Computed values

According to r2SCAN + a Boltzmann size-effect model, β-MoB (space group Cmcm) ((001) top surface, current in that plane and perpendicular to [100], single crystal with fully diffuse surfaces) (remark: not checked against measurements; its bulk resistivity comes from a calculation that missed its lab check) has a square-wire resistivity at 295 K and 5 nm linewidth of 29.3 μΩ cm, a square-wire resistivity at 295 K and 10 nm linewidth of 20.5 μΩ cm and a square-wire resistivity at 295 K and 20 nm linewidth of 16.2 μΩ cm.
According to HSE06 on r2SCAN+rVV10 geometries, polar Pca2₁ Hf0.5Zr0.5O2 containing Ga on 6.25% of cation sites together with compensating O-site vacancies on 1.56% of O sites (polar-phase (111) in-plane lattice, ε∥ = -1%, this phase in its lowest-energy epitaxial orientation, single quasirandom Hf15Zr15Ga2O63 supercell) (remark: not checked against measurements) has a ΔE vs. polar Pca21 film of 0.0 meV per formula unit.
At the PBE0-D3(BJ)//ωB97X-D3(BJ) level, the polar dissociation of an isolated GaCl2I molecule to GaCl2⁺ and I⁻ by electron impact (remark: not checked against measurements) shows a thermodynamic energy threshold E_thr at 0 K of 8.11 eV.
According to ωB97M-V//r2SCAN+rVV10, SiCl4 over fluorinated m-ZrO2(001) (7.5 F_br per nm²) (associative (non-dissociative) adsorption at 0.93 nm⁻²) (remark: not checked against measurements; at best metastable, as a reacted form is lower in r2SCAN+rVV10) has an E_slab+ads − E_slab − E_ads,free of -0.59 eV.
According to HISS, N on O's site in amorphous In-Ga-Zn oxide (In:Ga:Zn = 2:1:3) (at an O site originally bonded to In at 2.10 Å, In at 2.10 Å, Zn at 2.17 Å, In at 2.26 Å, Fermi level at the conduction band minimum, against ½N2 and ½O2) (remark: a learned potential made the glass; not checked against measurements, and a related check on crystals missed; a single hole may be bound too weakly; one site in one model) has a defect formation energy, q = 0 of 4.88 eV.
At the rev-vdW-DF2 level, Al(C2H5)(CH3) adsorbed on the Al-terminated Al3Ti(110) surface (remark: some starts fell apart, so it may be short-lived) shows a Bader charge on the adsorbate (net) of -0.09 e, a ΔΦ (after minus before adsorption) at one adsorbate per 1.4 nm² of 0.08 eV and a highest harmonic wavenumber of the adsorbate of 2994 cm^-1.
At the CCSD(T)//ωB97X-D3(BJ) level, the gas-phase ion-pair formation e⁻ + SiMe2(OH)2 → SiMe(OH)2⁺ + CH3⁻ + e⁻ (remark: not checked against measurements) shows a thermodynamic energy threshold E_thr at 0 K of 10.34 eV.
According to TASK on r2SCAN geometries, crystalline InGaZnO4 (R3m) at a substitutional Ti doping level of 3.1×10²¹/cm³ (Zn-site fraction 25%) (non-SOC calculation, crystal with distinct Ga and Zn layers, ordered array of charge-neutral dopants, undoped lattice constants from r2SCAN) (remark: the same calculation in HSE06 missed its lab check; dopant states pin the Fermi level, so the carrier count is an estimate) has an absorption-edge blueshift of the pristine host in the rigid-band approximation (RBA) at equivalent electron doping of 1.649 eV, an optical effective mass of the undoped host in the rigid-band approximation at the same electron concentration of 0.603 m_0 and an unscreened intraband plasma energy ħω_p of the dopant-free host with the Fermi level rigidly shifted to the same electron density of 2.26 eV.